Task: estimate the PBEsol result for monoclinic InAl₂P₂Sb (Cm) (+1.2% uniaxial strain along [100]) (remark: without LO-TO splitting).
Answer: highest zone-center phonon frequency 425 cm⁻¹

Q: What does optB86b-vdW give for rhombohedral MnS₂ (R3̄m)?
A: The density of states within about 0.2 eV of the Fermi level is 0.446 states/eV per atom, the mean Fermi velocity is 2.448 10⁵ m/s, the spin polarisation near the Fermi level is -13.66 % and the largest spin moment on one atom is 2.729 μB.
Experimentally, MnS2 (pyrite, Pa-3) has an ordered moment of 5 μB (for Mn).

Q: What does mBEEF give for Zr₂CS MAX phase (P6₃/mmc) (-1.5% biaxial strain in the (10-10) plane)?
A: The density of states within about 0.2 eV of the Fermi level is 0.204 states/eV per atom.

Task: estimate the vdW-DF-C09 result for InAl3Ga3P4Sb3 (Cm).
Answer: calculated band gap 0.35 eV